First-principles data

## KNaPdF4 [No. 47]
derived from G₀W₀@HSE06 results
one-shot GW bandgap correction ΔE_g on top of HSE06: 2.46 eV

## Cs2H17 [No. 25]
derived from G₀W₀@HSE06 results
one-shot GW bandgap correction ΔE_g on top of HSE06: 2.28 eV

## K3P [P63/mmc], start: HSE06
derived from G₀W₀@HSE06 results
one-shot GW bandgap correction ΔE_g on top of HSE06: 0.42 eV

## K3SeS2 [No. 71], start: HSE06
derived from G₀W₀@HSE06 results
one-shot GW bandgap correction ΔE_g on top of HSE06: 1.77 eV

## antifluorite Rb2O [Fm-3m], start: HSE06
derived from G₀W₀@HSE06 results
one-shot GW bandgap correction ΔE_g on top of HSE06: 0.92 eV

## BaBiSe2F [No. 129]
derived from G₀W₀@HSE06 results
one-shot GW bandgap correction ΔE_g on top of HSE06: 0.29 eV

## Sr3AsCl3 [No. 221]
derived from G₀W₀@HSE06 results
one-shot GW bandgap correction ΔE_g on top of HSE06: 1.26 eV

## RbTlCl4 [No. 88], start: HSE06
derived from G₀W₀@HSE06 results
one-shot GW bandgap correction ΔE_g on top of HSE06: 1.81 eV

## vanadium antimonate [No. 109]
derived from spin-polarised G₀W₀@HSE06 results
one-shot GW bandgap correction ΔE_g on top of HSE06: 0.37 eV

## Na2O [P4/nmm], start: HSE06
derived from G₀W₀@HSE06 results
one-shot GW bandgap correction ΔE_g on top of HSE06: 1.59 eV

## K2VAsO5 [No. 28]
derived from G₀W₀@HSE06 results
one-shot GW bandgap correction ΔE_g on top of HSE06: 1.59 eV

## pyrite-type magnesium dioxide
derived from G₀W₀@HSE06 results
one-shot GW bandgap correction ΔE_g on top of HSE06: 2.32 eV